1. monoclinic AlGa2InAs4 (No. 8), uniaxially strained by -0.75% along [001]: TASK calculated smallest direct gap 1.864 eV
2. rhombohedral MoNbTi2C4 (No. 160): optB88-vdW volume 10.5 Å³ per atom